DFT results

* KRuF2Cl2 in P4/mmm: LDA magnetic moment 0.16 μ_B/atom
* CoFe3Ni4Pt4 in Pmm2, +3.6% shear deformation between [001] and [100]: PBEsol magnetic moment 1.21 μ_B/atom